At the optB88-vdW//rev-vdW-DF2 level, CH3CH2OH* decomposition to CH3CH2O* + H* over Mo(110) in the presence of coadsorbed ethylcyclopentadienyl (EtCp) at 2.3 nm⁻² (in-plane cell area 1.75 nm²) (remark: not checked against measurements) shows a ΔE_rxn (species adsorbed separately) of -1.82 eV.
According to HSE06-D3(BJ)//r²SCAN+rVV10, the etch step (*C)3Si• + XeF2(g) → (*C)3SiF + XeF(g) (the dangling bond taking F from XeF2) on 4H-SiC(0001) with a monolayer of H (one on each outermost Si atom) (simulation cell of 0.98 nm²) (remark: not checked against measurements; on the hexagonally stacked one of this polytype's two terraces) has a reaction energy from separated reactants to separated products of -4.16 eV, a reaction energy from separated reactants to adsorbed products of -4.35 eV and a desorption energy E_des of the volatile product of 0.19 eV.
According to rev-vdW-DF2, the reaction CHN(C)CHCHN* → CHCHN* + CHNC* on Co/Si-terminated CoSi2(110) (remark: not checked against measurements; the surface itself rearranges) has a ΔE_rxn (species adsorbed separately) of -0.40 eV.
According to RPBE//rev-vdW-DF2, CCHCHCC* → CCHCHC* + C* on Al/Ru-terminated RuAl(110) (remark: not checked against measurements) has a ΔE_rxn (species adsorbed separately) of -0.17 eV.
At the rev-vdW-DF2 level, the bond-breaking step that turns adsorbed HfH(NH2)Cl into adsorbed HfH(NH2) plus chlorine adatom on Hf/N-terminated HfN(100) (remark: this method puts whole depositions too far uphill) shows a ΔE_rxn (species adsorbed separately) of 0.41 eV.
At the rev-vdW-DF2 on r²SCAN+rVV10 geometries level, the reaction Se-Se + H2 → Se-H + H-Se of one molecule with one Se-Se bond in GeSe2 glass (mean of representative bonds, n = 2) (remark: the same calculation in r2SCAN+rVV10 missed its lab check on reaction energies; a learned potential made the glass) shows an overall reaction energy from the free gas molecule and guest-free glass to the product (negative if downhill) of 0.17 eV.
According to r²SCAN on r²SCAN+rVV10 geometries, the reaction Si-O + H2S → Si-SH + H-O of one molecule with one Si-O bond in porous organosilicate glass (SiCOH) with two methyl groups to three Si (modelled as Si27C18O45H54) (lowest found in a search over such bonds) (remark: the same calculation in r2SCAN+rVV10 missed its lab check on reaction energies; the glass is a bond-switching model) has an overall reaction energy from the free gas molecule and guest-free glass to the product (negative if downhill) of 0.36 eV.
At the optB88-vdW//rev-vdW-DF2 level, the reaction cyclo[CCCHCHCH]* → cyclo[CCCCHCH]* + H* on Si/Ti-terminated Ti5Si3(0001) (remark: not checked against measurements; the program warned about an electronic state) shows a ΔE_rxn (species adsorbed separately) of -0.93 eV.